{"compound": "CuIn5S8", "space_group": "F-43m, no. 216", "method": "the study of doping limits (r²SCAN, against HSE06's band edges)", "p-type doping limit above the valence-band top [eV]": 0.56, "n-type doping limit below the conduction-band bottom [eV]": -0.63}
{"compound": "Ga2InSb3", "space_group": "Cc, no. 9", "method": "r²SCAN+rVV10", "formation energy [eV per atom]": -0.20}
{"compound": "pyroxene Ge2MnO6Sr", "method": "Boltzmann equation in r²SCAN+U", "share of the lattice thermal conductivity that is tunnelling between modes at 300 K by the Boltzmann equation in r2SCAN+U [%]": 9.29, "mean width of the phonons, as a share of their frequency, at 300 K by the Boltzmann equation in r2SCAN+U [%]": 2.00}
{"compound": "SnV3", "space_group": "Cmcm, no. 63", "system": "wavelength: 555, thickness: 200", "method": "PBEsol, from the optical spectrum", "plasma energy of the free electrons [eV]": 2.95}
{"compound": "ordered Mg0.5Cd0.5S", "space_group": "P-4m2, no. 115", "system": "(100) surface plane", "method": "DFT (r2SCAN)", "surface energy [J/m²]": 0.57}
{"compound": "BiO4Sc", "space_group": "I4_1md, no. 109", "system": "(100) surface plane", "method": "DFT (r2SCAN)", "ionization energy [eV]": 7.43}
{"compound": "Mo4O15Y2", "space_group": "P2_1/c, no. 14", "method": "DD-r²SCANH with spin-orbit coupling", "excess of the least direct gap over the band gap by DD-r2SCANH [eV]": 0.06}
{"compound": "B2CrO6Y", "space_group": "R-3, no. 148", "method": "DFT (r2SCAN)", "remark": "the magnetic order is undecided", "magnetic moment [μB per atom]": 0.00}